Calculated properties

* Hf₄CN₃ [No. 65], Zr-on-Hf substitution (Zr_Hf) (next to 2 C and 4 N), 25% Zr: DFT-LDA electronic density of states near the Fermi level (within about 0.4 eV) 0.267 states/eV per atom
* CoNiSi4 [Imma], neutral Ni vacancy (site 2 of 2), 24-atom cell: GGA-PBE electronic density of states near the Fermi level (within about 0.4 eV) 0.254 states/eV per atom
* AuInO2 [R-3m]: GGA-PBEsol electronic density of states near the Fermi level (within about 0.4 eV) 0.170 states/eV per atom
* Zr₆P₂O [No. 12], neutral vacancy on the P sublattice (V_P), 27-atom cell: DFT-LDA electronic density of states near the Fermi level (within about 0.4 eV) 0.743 states/eV per atom
* Ti₇C₃N₄ [No. 160], Zr-on-Ti substitution (Zr_Ti) (site 6 of 7), 4.76% Zr: GGA-PBEsol electronic density of states near the Fermi level (within about 0.4 eV) 0.305 states/eV per atom
* cubic double perovskite Ba₂CaOsO₆, N-on-O substitution (N_O), 16.7% N: DFT-LDA electronic density of states near the Fermi level (within about 0.4 eV) 0.295 states/eV per atom, M_tot per cell 0.000 Bohr magnetons, highest spin moment of any atom 0.000 Bohr magnetons
* dyscrasite (Ag₃Sb) [No. 25], neutral vacancy on the Ag sublattice (V_Ag) (site 3 of 3), 32-atom cell: revTPSS electronic density of states near the Fermi level (within about 0.4 eV) 0.322 states/eV per atom
* TaSiAs [No. 129], Zr-on-Ta substitution (Zr_Ta), 12.5% Zr: GGA-PBEsol electronic density of states near the Fermi level (within about 0.4 eV) 0.244 states/eV per atom
* ScIrAs [P-62m]: GGA-PBEsol electronic density of states near the Fermi level (within about 0.4 eV) 0.501 states/eV per atom
* TaS₂, freestanding sheet: GGA-PBEsol electronic density of states near the Fermi level (within about 0.4 eV) 0.615 states/eV per atom
* Mo₂PAs₃ [No. 8], Si-on-As substitution (Si_As) (site 1 of 3), 5.56% Si: r²SCAN electronic density of states near the Fermi level (within about 0.4 eV) 0.299 states/eV per atom
* Au3Cu [Pm-3m], Pt substituting for Cu, 1 in 8: GGA-PBEsol electronic density of states near the Fermi level (within about 0.4 eV) 0.308 states/eV per atom
* In₃NAs₂ [No. 156], C-on-N substitution (C_N), 1 in 4: revTPSS electronic density of states near the Fermi level (within about 0.4 eV) 0.153 states/eV per atom
* GeSi₄C [No. 156], neutral vacancy on the Ge sublattice (V_Ge), 24-atom cell: GGA-PBE electronic density of states near the Fermi level (within about 0.4 eV) 0.200 states/eV per atom
* TaNbAsP [No. 44]: LAK electronic density of states near the Fermi level (within about 0.4 eV) 0.175 states/eV per atom
* AgIn3 [P63/mmc], Ni substituting for Ag, 1 in 6: GGA-PBEsol electronic density of states near the Fermi level (within about 0.4 eV) 0.432 states/eV per atom